Simulation summary

According to r2SCAN meta-GGA, a neutral oxygen self-interstitial in MgAuSe2O6 (P-1) (30-site supercell, all Δμ = 0 relative to the elemental phases) has a formation energy of -0.5 eV.